DFT results

| crystal | symmetry | functional | result |
|---|---|---|---|
| tetragonal LaTa2O6 | P4/mmm | r2SCAN | minimum plasma frequency over polarization directions 2.39 eV; intermediate principal plasma energy normalized to the largest 1; flat-surface solar absorptance 69 %; daylight transmittance at a film thickness of 10 nm 91 %; Q_LSP (−ε′/ε″) at 633 nm 0.00; spectral reflectance at 633 nm 7 % |
| monoclinic SrAg6Al4Ge2O12 | C2/m | r2SCAN | minimum plasma frequency over polarization directions 0.01 eV; intermediate principal plasma energy normalized to the largest 1; flat-surface solar absorptance 51 %; daylight transmittance at a film thickness of 10 nm 98 %; Q_LSP (−ε′/ε″) at 633 nm 0.00; spectral reflectance at 633 nm 59 % |
| Cu24MgAl7S32 | Cm | r2SCAN | minimum plasma frequency over polarization directions 2.01 eV; intermediate principal plasma energy normalized to the largest 0.99; flat-surface solar absorptance 50 %; daylight transmittance at a film thickness of 200 nm 14 %; Q_LSP (−ε′/ε″) at 555 nm 0.00; spectral reflectance at 555 nm 4 % |
| Ba3Bi4O12 | Im-3m | r²SCAN+rVV10 | minimum plasma frequency over polarization directions 3.16 eV; intermediate principal plasma energy normalized to the largest 1; flat-surface solar absorptance 60 %; daylight transmittance at a film thickness of 10 nm 85 %; Q_LSP (−ε′/ε″) at 633 nm 0.00; spectral reflectance at 633 nm 5 % |
| cubic Ba2C3 | I-43d | r2SCAN | minimum plasma frequency over polarization directions 1.17 eV; intermediate principal plasma energy normalized to the largest 1; flat-surface solar absorptance 63 %; daylight transmittance at a film thickness of 10 nm 92 %; Q_LSP (−ε′/ε″) at 633 nm 0.60; spectral reflectance at 633 nm 34 % |
| monoclinic SrSc4O6 | C2/m | r2SCAN | minimum plasma frequency over polarization directions 0.17 eV; intermediate principal plasma energy normalized to the largest 0.90; flat-surface solar absorptance 49 %; daylight transmittance at a film thickness of 10 nm 79 %; Q_LSP (−ε′/ε″) at 633 nm 0.35; spectral reflectance at 633 nm 60 % |
| hexagonal Zr3Al3C5 | P6_3/mmc | r²SCAN+rVV10 | minimum plasma frequency over polarization directions 0.54 eV; intermediate principal plasma energy normalized to the largest 1; flat-surface solar absorptance 59 %; daylight transmittance at a film thickness of 10 nm 55 %; Q_LSP (−ε′/ε″) at 633 nm 0.00; spectral reflectance at 633 nm 32 % |
| 1T-GeTe2 | P-3m1 | r²SCAN+D4 | minimum plasma frequency over polarization directions 3.53 eV; intermediate principal plasma energy normalized to the largest 1; flat-surface solar absorptance 46 %; Q_LSP (−ε′/ε″) at 633 nm 0.00; spectral reflectance at 633 nm 41 %; polarization contrast in reflectance at 633 nm 10 points |